Crystal  Space group  System  Method  Result
ZnCdMg2Se4  P-4m2  +2% biaxial strain in the (110) plane  r2SCANh  calculated smallest direct gap 2.632 eV
Ca3PF3  P21/m  -  DFT-r2SCAN  electron effective mass 0.61 m_e
MgBa3C4N8  R-3m  -  DFT-r2SCAN  volume 17.5 Å³/atom
Ga5P4Sb  R3m  at 1.5 GPa  DFT-r2SCAN  volume 21.4 Å³/atom
Zn2HfO4  Imma  -  PET-MAD-S 1.6 (machine-learned potential)  lowest optical phonon at the zone centre (negative if imaginary) 40.11 cm⁻¹; mean lattice thermal conductivity at 300 K 5.168 W/(m K); mean lattice thermal conductivity at 300 K with a single isotope of each element 5.208 W/(m K)
AgYSSe  Cmm2  +0.75% uniaxial strain along [010]  r2SCAN+D3(BJ)-ATM  calculated smallest direct gap 1.296 eV
Cd4SrBaN4  C2/m  -  DFT-HSE06  calculated band gap 0.56 eV
alpha-CaH2  -  -  HSE12  calculated band gap 4.39 eV